According to r2SCAN meta-GGA, RhCuIn3 (space group I4mm) has a DOS within ~0.2 eV of EF of 0.406 states/eV per atom.
At the AM05 level, the Ni-Co compound Ni3Co2 (space group No. 65) shows a DOS within ~0.2 eV of EF of 1.301 states/eV per atom, a degree of spin polarisation around EF of -74.92 % and a largest single-site spin moment (m_max) of 1.689 μ_B.
According to BLYP, the Pt-Ru compound Pt4Ru5 (space group No. 139) (cell parameters taken from Ag4Ru5) (remark: doubtful: the k-mesh, or the interpolation on it, may be too coarse) has a DOS within ~0.2 eV of EF of 1.268 states/eV per atom.
At the r2SCAN meta-GGA level, the Mn-Fe-Co compound Mn3Fe2Co2 (space group No. 160) ((0001) biaxial strain, ε = -0.5%) shows a DOS within ~0.2 eV of EF of 1.405 states/eV per atom, an elastic strain energy of 1.086 meV/atom and a mean in-plane normal stress in the tension-positive convention of -3.561 GPa.
According to r2SCAN meta-GGA, the Ta-Mn-Ni compound Ta5Mn4Ni (space group No. 123) has a DOS within ~0.2 eV of EF of 0.594 states/eV per atom.
At the r2SCAN meta-GGA level, the Co-Al compound Co2Al3 (space group No. 164) (cell parameters taken from Co2Ga3) shows a DOS within ~0.2 eV of EF of 0.761 states/eV per atom.
At the DFT-LDA level, Ti2SiGe (space group No. 47) shows a DOS within ~0.2 eV of EF of 0.615 states/eV per atom and a ⟨vF⟩ of 3.547 10⁵ m/s.
According to GGA-PBEsol, the Ti-Ni compound Ti3Ni4 (space group No. 139) has a DOS within ~0.2 eV of EF of 1.091 states/eV per atom.
According to rVV10, plutonium bismuth antimonide (Pu4BiSb3) (space group No. 221) has a DOS within ~0.2 eV of EF of 3.088 states/eV per atom, a degree of spin polarisation around EF of 94.61 % and a largest single-site spin moment (m_max) of 4.951 μ_B.
According to r2SCAN+rVV10, Al has a DOS within ~0.2 eV of EF of 0.351 states/eV per atom and a ⟨vF⟩ of 15.29 10⁵ m/s.
According to DFT-LDA, the Li-Pt-Al compound Li2PtAl (space group No. 216) has a DOS within ~0.2 eV of EF of 0.339 states/eV per atom, a ⟨vF⟩ of 8.637 10⁵ m/s, a Voigt–Reuss–Hill shear modulus of 43.38 GPa, an aggregate Young's modulus Y (VRH) of 113.5 GPa, an elastic constant C11 of 125.5 GPa and an elastic constant C12 of 85.56 GPa.
According to DFT-LDA, strontium copper zinc arsenide (SrCuZnAs2) (space group No. 119) has a DOS within ~0.2 eV of EF of 0.353 states/eV per atom.
According to HSEsol, the Ti-Ag compound Ti2Ag3 (space group No. 139) has a DOS within ~0.2 eV of EF of 0.432 states/eV per atom, a degree of spin polarisation around EF of -3.75 % and a largest single-site spin moment (m_max) of 0.948 μ_B.
At the HSE06 hybrid DFT level, the Nb-Rh compound NbRh (space group No. 123) shows a DOS within ~0.2 eV of EF of 0.586 states/eV per atom and a ⟨vF⟩ of 8.440 10⁵ m/s.
According to r2SCAN-L, TiCr2 (space group Fd-3m) (at 12 GPa) has a DOS within ~0.2 eV of EF of 0.528 states/eV per atom.
At the SCAN+rVV10 level, the Fe-Co-Ni compound Fe2CoNi (space group No. 123) (cell parameters taken from Fe2NiPt) shows a DOS within ~0.2 eV of EF of 0.940 states/eV per atom, a ⟨vF⟩ of 3.660 10⁵ m/s, a degree of spin polarisation around EF of -71.52 % and a largest single-site spin moment (m_max) of 2.952 μ_B.
According to DFT-LDA, Ga4Sb3N (space group No. 221) (remark: doubtful) has a DOS within ~0.2 eV of EF of 0.501 states/eV per atom.
According to DFT-LDA, the Ag-Al compound Ag5Al4 (space group No. 71) ((010) biaxial strain, ε = +1.2%) has a DOS within ~0.2 eV of EF of 0.363 states/eV per atom.
At the WC level, the La-Nb-Co compound LaNbCo4 (space group No. 216) shows a DOS within ~0.2 eV of EF of 1.334 states/eV per atom.
At the v2-sregTM level, the Ta-Cr compound Ta2Cr (space group No. 139) ([110] axis strained uniaxially by -0.5%) shows a DOS within ~0.2 eV of EF of 1.158 states/eV per atom and a ⟨vF⟩ of 3.694 10⁵ m/s.
According to MS-B86bl, Mo3Mg (space group Pm-3n) (on the lattice of Mo3Zn) has a DOS within ~0.2 eV of EF of 0.764 states/eV per atom.
At the r2SCAN meta-GGA level, the Y-Ru-Ga compound Y4Ru4Ga (space group No. 12) shows a DOS within ~0.2 eV of EF of 0.733 states/eV per atom, a Voigt–Reuss–Hill shear modulus of 33.86 GPa, an aggregate Young's modulus Y (VRH) of 91.21 GPa, a Poisson's ratio (Voigt–Reuss–Hill average) of 0.347, a polycrystalline P-wave velocity of 4.486 km/s and a transverse wave speed cT in a polycrystalline solid of 2.172 km/s.
At the HISS level, the Ta-Co-Al compound TaCo2Al5 (space group No. 139) shows a DOS within ~0.2 eV of EF of 0.102 states/eV per atom.
According to r2SCAN meta-GGA, Co8RuIr (space group P3m1) has a DOS within ~0.2 eV of EF of 0.864 states/eV per atom, a degree of spin polarisation around EF of -38.30 % and a largest single-site spin moment (m_max) of 1.933 μ_B.